{"formula": "non-crystalline In–Ga–Zn oxide with [In]:[Ga]:[Zn] = 1:1:2", "case": "O atom (bonded to 2 In and 2 Zn; 2.80 Å from the defect) at an O vacancy (charge +2; the missing O was bonded to 1 In, 1 Ga and 2 Zn; nearest metals Zn at 2.4 Å, Zn at 2.4 Å, Ga at 2.6 Å, Zn at 3.3 Å and Ga at 3.4 Å)", "xc": "HSE06 on r2SCAN geometries", "remark": "such values missed their lab check; a learned potential made the glass; includes a lasting rearrangement of the glass; the sign means little, as η is near 1", "¹⁷O quadrupole coupling constant (C_Q) [MHz]": -1.27}
{"formula": "a-SiO2 on (010)-oriented β-Ga2O3", "case": "Ga atom (bonded to 6 O at 1.93 to 2.18 Å; 5.4 Å into the β-Ga2O3 from the interface) in a stack", "xc": "r2SCAN ΔSCF on HSE06 geometries", "remark": "atoms' shifts narrowly missed their lab check; one small model of the interface", "Ga 2p core-level shift (CLS) referenced to the mean binding energy within the β-phase Ga2O3 [eV]": 0.10}